We ran r2SCAN+rVV10 on SnPtS in No. 146 and found that its m*_max (electrons and holes, all directions) is 0.98 mₑ. We ran r2SCAN+rVV10 on PtGeSe in R3 and found that its m*_max (electrons and holes, all directions) is 0.38 mₑ.